Computed values

Pd2Be (space group #139); r²SCAN; magnitude of C_Q(Be) 0.059 MHz; highest zero-field quadrupole resonance frequency of the Be nuclei 0.029 MHz
K2LiPt2O6 (space group C2/m); r²SCAN; magnitude of C_Q(Li) 0.064 MHz; highest zero-field quadrupole resonance frequency of the Li nuclei 0.036 MHz
Cr2GeN (space group #166); r²SCAN; magnitude of C_Q(Ge) 84.6 MHz; highest zero-field quadrupole resonance frequency of the Ge nuclei 14.1 MHz; EFG tensor eigenvalue V_zz for N -0.68 ×10²¹ V/m²; asymmetry parameter η of the N EFG tensor 0.10; magnitude of C_Q(N) 0.338 MHz; highest zero-field quadrupole resonance frequency of the N nuclei 0.262 MHz
SrCoPH (space group P4/nmm); r²SCAN; magnitude of C_Q(H) 0.0028 MHz; highest zero-field quadrupole resonance frequency of the H nuclei 0.0021 MHz
Ba3CuSb2O9 (space group C2/m); r2SCAN+U; magnitude of C_Q(Sb) 66.7 MHz; highest zero-field quadrupole resonance frequency of the Sb nuclei 17.7 MHz
La2Cu3ZnGe4 (space group #115); r²SCAN; magnitude of C_Q(Zn) 6.14 MHz; highest zero-field quadrupole resonance frequency of the Zn nuclei 1.84 MHz
MnTi2S6 (space group #164); r2SCAN+rVV10; magnitude of C_Q(Ti) 11.0 MHz; highest zero-field quadrupole resonance frequency of the Ti nuclei 2.37 MHz
C11H14ClNO3S (space group #2); r2SCAN+rVV10; magnitude of C_Q(S) 9.14 MHz; highest zero-field quadrupole resonance frequency of the S nuclei 4.59 MHz; EFG tensor eigenvalue V_zz for Cl 34.8 ×10²¹ V/m²; asymmetry parameter η of the Cl EFG tensor 0.17; magnitude of C_Q(Cl) 68.8 MHz; highest zero-field quadrupole resonance frequency of the Cl nuclei 34.6 MHz
anti-Ruddlesden-Popper Ca4Sb2O; r2SCAN+rVV10; magnitude of C_Q(O) 2.00 MHz; highest zero-field quadrupole resonance frequency of the O nuclei 0.601 MHz
LaNiRhB2C (space group #119); r²SCAN; magnitude of C_Q(B) 1.35 MHz; highest zero-field quadrupole resonance frequency of the B nuclei 0.682 MHz; EFG tensor eigenvalue V_zz for C -1.74 ×10²¹ V/m²; asymmetry parameter η of the C EFG tensor 0.00
C30H28N2NiS4 (space group #2); r2SCAN+rVV10; magnitude of C_Q(Ni) 63.7 MHz; highest zero-field quadrupole resonance frequency of the Ni nuclei 31.9 MHz
ZrTiCr4 (space group F-43m); r²SCAN; magnitude of C_Q(Ti) 7.90 MHz; highest zero-field quadrupole resonance frequency of the Ti nuclei 1.68 MHz; EFG tensor eigenvalue V_zz for Cr -1.63 ×10²¹ V/m²; asymmetry parameter η of the Cr EFG tensor 0.64; magnitude of C_Q(Cr) 5.90 MHz; highest zero-field quadrupole resonance frequency of the Cr nuclei 3.14 MHz